DFT results

formula & symmetry & theory & mean density of states in a window of roughly ±0.4 eV centred on EF [states/eV per atom] \\
\hline
bismuth tin phosphide Bi2Sn3P6 & R3m & hybrid DFT (HSE06) & 0.206 \\